Li₂Mg₃Ni₂AlO₈ (space group P1̄, No. 2) by r2SCAN+U → shear elastic modulus 114 GPa, Young's modulus E 278 GPa
ZnSiTeO₆ (space group P4₂nm, No. 102) by r2SCAN meta-GGA → shear elastic modulus 121 GPa, Young's modulus E 309 GPa